Computed values

Sr3Ge5 [Cmcm]; DFT (r2SCAN); mean interband ε2 from 800 to 2500 nm: 19
Ti3Pd [Pm-3n]; DFT (r2SCAN); mean interband ε2 from 800 to 2500 nm: 60
RaAl4 [I4/mmm]; DFT (r2SCAN); mean interband ε2 from 800 to 2500 nm: 22
Y8Sn3AsTe4 [R-3m]; r²SCAN+rVV10; mean interband ε2 from 800 to 2500 nm: 8.6
Sc3Bi2Se [C2/m]; r²SCAN+rVV10; mean interband ε2 from 800 to 2500 nm: 11
Li3Pb [Fm-3m]; DFT (r2SCAN); mean interband ε2 from 800 to 2500 nm: 8.6
La2Ru3 [Cmce]; DFT (r2SCAN); mean interband ε2 from 800 to 2500 nm: 44
PtAg3Au12 [P4/mmm]; DFT (r2SCAN); mean interband ε2 from 800 to 2500 nm: 17